PBEsol + non-self-consistent spin-orbit coupling on rescaled r2SCAN geometries predicts that cubic tantalum monocarbide in Fm-3m has a bulk density of states at the Fermi energy of 0.312 states/(eV atom).